DFT results

Formula; Symmetry; Case; Functional; Remark; Specific surface energy [J/m^2]
Nb₃Hf₂C₂N₃; C2/m; (100)-oriented surface, 13.8-Å-thick slab; hybrid DFT (HSE06); doubtful: it includes the strain energy of another functional's geometry; 3.80